Formula & Symmetry & System & Method & Remark & Result \\
\hline
hexagonal KFe2Al9 & P6/mmm & - & GGA-PBE & - & V/N 18.2 Å3/atom \\
trigonal WHfS3Te & P3m1 & - & PBE+D3(BJ) & - & V/N 20.9 Å3/atom \\
La2BiAlO6 & P4/mmm & - & GGA-PBE & without LO-TO splitting & top zone-centre optical mode 762 1/cm \\
orthorhombic TiW2NbSi4 & Pmm2 & ε_[100] = +0.8%, uniaxial & GGA-PBE & - & V/N 15.3 Å3/atom \\
monoclinic Sc2GaAlO6 & Cm & biaxially strained by +1.2% in the (100) plane & GGA-PBEsol & - & unit-cell edge length a 11.96 Å; lattice parameter b 3.198 Å; cell parameter along the c axis 5.841 Å; crystal density 4.227 g/cm^3; average nearest-neighbor distance 1.898 Å; distance from oxygen to the closest atom in its first coordination shell 1.760 Å \\
Mo2Pt & R32 & - & vdW-DF & - & V/N 16.1 Å3/atom \\
orthorhombic ordered Hf0.25Ti0.75O2 & Cmmm & biaxially strained by -0.5% in the (001) plane & GFN1-xTB (tight binding) & - & V/N 9.6 Å3/atom \\
hexagonal barium diiodide & P-62m & - & HSE06@PBE & - & calculated energy band gap 3.86 eV \\
trigonal TaMoN2 & P3m1 & - & SevenNet-l3i5 (machine-learned potential) & - & VRH shear modulus G 119.3 GPa; E_VRH 316.4 GPa; elastic stiffness constant C11 441.0 GPa; elastic stiffness constant C12 223.7 GPa; elastic stiffness constant C13 183.5 GPa; elastic stiffness constant C33 692.8 GPa \\
rock-salt AlSb & Fm-3m & - & PET-MAD-S 1.6 (machine-learned potential) & - & energy relative to zinc blende 308.0 meV per atom \\
cubic ZrIn3 & Pm-3m & - & GGA-PBEsol & - & bulk modulus B 84 GPa \\
Sn4SSe3 & Pmmm & - & GGA-PBEsol & - & VRH shear modulus G 31.85 GPa; E_VRH 80.48 GPa \\